Calculated properties

PtRhF5 (space group P2/c) by r2SCAN meta-GGA -> calculated density 7.04 g/cm^3, ΔE vs. competing phases 44 meV atom⁻¹, cohesive energy per atom 3.72 eV atom⁻¹
TlYO₂Br₂ (space group Immm, #71) by r²SCAN+rVV10 -> calculated density 5.41 g/cm^3, cohesive energy per atom 4.48 eV atom⁻¹
LiRhO₂ (space group I4₁/amd, #141) by r²SCAN+rVV10 -> calculated density 6.26 g/cm^3, ΔE vs. competing phases 111 meV atom⁻¹, cohesive energy per atom 4.62 eV atom⁻¹
alpha-Ta₅Si₃ (space group I4/mcm, #140) by r²SCAN+rVV10 -> calculated density 13.09 g/cm^3, ΔE vs. competing phases 52 meV atom⁻¹, cohesive energy per atom 7.65 eV atom⁻¹, total DOS at the Fermi energy 0.42 per eV per atom; vs experimental value: density 13.06 g/cm³ (given as specific gravity)
Gd₂Ni (space group P6₃/mmc, #194) by r2SCAN meta-GGA -> calculated density 7.82 g/cm^3, ΔE vs. competing phases 175 meV atom⁻¹, cohesive energy per atom 4.27 eV atom⁻¹, total DOS at the Fermi energy 0.87 per eV per atom
Tb₂ThAl₆ (space group P3̄m1, #164) by r2SCAN meta-GGA -> calculated density 6.34 g/cm^3, ΔE vs. competing phases 17 meV atom⁻¹, total DOS at the Fermi energy 0.46 per eV per atom
AgAl5S8 (space group F-43m) by r²SCAN+rVV10 -> calculated density 3.23 g/cm^3, ΔE vs. competing phases 20 meV atom⁻¹, cohesive energy per atom 4.46 eV atom⁻¹; vs experimental value: Ag0.5Al2.5S4 (alloy, spinel, Fd-3m): density 3.26 g/cm³ (X-ray density)
Y2Zr3C4 (space group P-3m1) by r2SCAN meta-GGA -> calculated density 5.70 g/cm^3, ΔE vs. competing phases 30 meV atom⁻¹, cohesive energy per atom 6.97 eV atom⁻¹, total DOS at the Fermi energy 0.21 per eV per atom